crystal; system; method; remark; segregation energy from the same sort of site in bulk CoSi2 (negative if bound) (most stable site) [eV]
C substituting for Si at the Σ3 (112)[1-10] symmetric tilt grain boundary in fluorite CoSi2; solute coverage 0.96 atoms/nm²; GGA-PBEsol; not checked against measurements; -0.85